DFT results

According to r2SCAN+rVV10, H2 adsorbed on Cu2O(100) with 5.6 bridging OH per nm² (a model of copper's native oxide), carrying the product of O-H* + MoF6 → O-MoF5* + HF (supercell area of 1.43 nm²) (remark: the precursor's own reaction is doubtful) has a dipole moment change per cell upon adsorption (positive end outward = positive) of -0.03 e Å, a zero-point energy correction to the adsorption energy of 0.05 eV and a harmonic adsorption entropy at 250 °C and 1 bar of -68 J/(mol K). At the transition-state theory on r2SCAN+rVV10 level, MoO2Cl2 adsorbed on a full inhibitor layer of trimethoxy(propyl)silane (bound by Si(nPr)(OMe)3 + H* → SiC5H13O2* + CH4O; 2.0 per nm²), less one molecule per cell, on amorphous WO3 with 4.1 OH per nm² (a model of tungsten's native oxide) (1.46 nm² cell) (remark: not checked against measurements; one patch of a glass that a learned potential made; with estimated vibrations) shows an Arrhenius E_a for molecular desorption at 400 °C of 0.86 eV, a log10 of the pre-exponential factor for molecular desorption in s⁻¹ at 400 °C of 17.9, a lg(k_des/s⁻¹), molecular desorption, T = 250 °C of 9.6, a lg(k_des/s⁻¹), molecular desorption, T = 400 °C of 11.4 and a lg(k_des/s⁻¹), molecular desorption, T = 550 °C of 12.6. At the transition-state theory on r2SCAN+rVV10 level, the reaction Ru(EtCp)2 → C14H17Ru* + H* (by C-H scission, on the surface's metal atoms; Ru(EtCp)2 = bis(ethylcyclopentadienyl)ruthenium) at a full inhibitor layer of p-toluidine (bound by toluidine → C7H8N* + ½ H2; 5.6 per nm²) on clean TiN(100) (in-plane cell area 1.78 nm², pressure of the gas 10 Pa) (remark: not checked against measurements; a surface atom is drawn up, over an unknown barrier; from a constrained structure, not a true saddle; its electronic state is in doubt; with estimated vibrations) shows an E_a(from adsorbed state, 250 °C) in the Arrhenius rate law of 7.00 eV, a log10 of the attempt frequency for reaction from the adsorbed state in s⁻¹ at 250 °C of 13.5, a log10 of the first-order rate constant for reaction of the adsorbed species, in s⁻¹, at 250 °C of -54.0 and a lg of the reactive collision probability at the surface at 250 °C of -67.8. At the transition-state theory on rev-vdW-DF2//r2SCAN+rVV10 level, the reaction Al(iBu)3 → Al(iBu)2* + iBu* (Al(iBu)3 = triisobutylaluminium) at a full inhibitor layer of butanethiol (bound by BuSH → C4H9S* + ½ H2; 6.1 per nm²) on W(110) (clean surface) (in-plane cell area 1.48 nm², pressure of the gas 10 Pa) (remark: not checked against measurements; from a constrained structure, not a true saddle; the final products' energy is unknown; with estimated vibrations) shows a base-10 logarithm of the per-site net rate in s⁻¹ at 150 °C, assuming no competing reactions of -136.1, a base-10 logarithm of the per-site net rate in s⁻¹ at 250 °C, assuming no competing reactions of -110.8 and a base-10 logarithm of the per-site net rate in s⁻¹ at 350 °C, assuming no competing reactions of -93.6. According to optB88-vdW//r2SCAN+rVV10, the reaction Si-H* + MoO2Cl2 → Si-Cl* + MoHO2Cl on H-covered Si0.5Ge0.5(100)-(2×1) in which both atoms of every dimer carry one H each (supercell area of 1.22 nm²) (remark: r2SCAN+rVV10 missed its lab check on barriers; one random arrangement of the alloy) has an activation barrier from the adsorbed state of 0.91 eV and a TS energy relative to separated reactants of 0.38 eV. According to transition-state theory on rev-vdW-DF2//r2SCAN+rVV10, the reaction SiH3(NSi2H6) → SiH3* + NSi2H6* at a full inhibitor layer of butanethiol (bound by BuSH → C4H9S* + ½ H2; 6.1 per nm²) on Cu(111) (clean surface) (in-plane cell area 1.48 nm², pressure of the gas 10 Pa) (remark: not checked against measurements; an inhibitor lifts off the surface, over an unknown barrier; from a constrained structure, not a true saddle; includes a rearrangement of the surface; the final products' energy is unknown; the inhibitors move aside, over an unknown barrier; with estimated vibrations) has a base-10 logarithm of the per-site net rate in s⁻¹ at 150 °C, assuming no competing reactions of -41.3, a base-10 logarithm of the per-site net rate in s⁻¹ at 250 °C, assuming no competing reactions of -33.8 and a base-10 logarithm of the per-site net rate in s⁻¹ at 350 °C, assuming no competing reactions of -28.7. At the transition-state theory on rev-vdW-DF2//r2SCAN+rVV10 level, the reaction [C4H9S]* + Hf(NMe2)4 → NMe2* + [C4H9S]Hf(NMe2)3 (Hf(NMe2)4 = tetrakis(dimethylamido)hafnium) at a full inhibitor layer of butanethiol (bound by BuSH → C4H9S* + H*; 4.4 per nm²), less one molecule per cell, on bare (010) surface plane of NiSi (Pnma indexing, shortest cell edge along b) (in-plane cell area 1.13 nm², pressure of the gas 10 Pa) (remark: not checked against measurements; crowded by its periodic images; from a constrained structure, not a true saddle; the reference layer relaxed to a lower form; the slab has a lower form; with estimated vibrations) shows an E_a(from adsorbed state, 250 °C) in the Arrhenius rate law of 2.29 eV and a log10 of the first-order rate constant for reaction of the adsorbed species, in s⁻¹, at 250 °C of -13.8. At the optB88-vdW//r2SCAN+rVV10 level, the reaction Hf(MeCp)2Me2 → Hf(MeCp)2Me* + Me* (Hf(MeCp)2Me2 = dimethylbis(methylcyclopentadienyl)hafnium) on clean (001) surface of C54-type TiSi2 (supercell area of 1.57 nm²) (remark: not checked against measurements; its electronic state is in doubt; other bonds change too; the slab has a lower form) shows a reaction energy from the separated reactants to the adsorbed products of -1.89 eV.